{"formula": "monoclinic Np2MgCs2S6", "sg": "C2/m", "xc": "r2SCAN+rVV10", "occupied S 3p band center relative to the valence band maximum [eV]": -1.92}
{"formula": "triclinic ScNiBaSe3", "sg": "P-1", "xc": "r2SCAN+rVV10", "occupied Se 4p band center relative to the valence band maximum [eV]": -3.27}
{"formula": "monoclinic TiCoTlS3", "sg": "P2_1/m", "xc": "r²SCAN", "occupied Ti 3d band center relative to the valence band maximum [eV]": -3.05, "sulfur 3p occupation number per atom": 4.7, "occupied S 3p band center relative to the valence band maximum [eV]": -3.67}
{"formula": "V4SiTe4S4", "sg": "F-43m", "xc": "r²SCAN", "occupied Te 5p band center relative to the valence band maximum [eV]": -2.87, "sulfur 3p occupation number per atom": 4.5, "occupied S 3p band center relative to the valence band maximum [eV]": -3.42}